Calculated properties

formula  symmetry  system  functional  remark  result  observed
Ca1 O6 Sr1 Zr2  #44  -  revPBE  doubtful: it includes the strain energy of another functional's geometry  formation energy per atom -3.1 eV atom⁻¹  -
lanthanum copper oxyselenide  #129  -  r2SCAN  without LO-TO splitting  highest-frequency Γ mode without LO–TO splitting 445 1/cm  -
MgZn5O6  Cm  -  PBE  -  minimum first-shell coordination distance d_min of Zn 2.000 Å; maximum first-shell Zn–neighbour separation r_max 2.016 Å  -
paraelectric lithium metatantalate  -  uniaxial strain ε = -1% along [0001]  HSE06@PBE  doubtful: the step to a band edge, which was taken from another method's bands, may not hold here  computed minimum direct band gap 5.223 eV  unstrained LiTaO3 (R3c): smallest direct gap 4.9 eV (298 K)